Simulation summary

TASK gives tungsten on the indium site with added hydrogen near the interface of a-HfO₂ on a-In₃GaZn₂O₈ (a-In₃GaZn₂O₈ side of interface 1, d = 1.3 Å) (remark: one site in one model; a metastable level in HSE06; the glass itself may hold the carrier; includes a wider rearrangement of the stack; the same calculation in HSE06 missed its lab check) a transition level above valence band of amorphous In3GaZn2O8 (+2/+1) of 1.80 eV.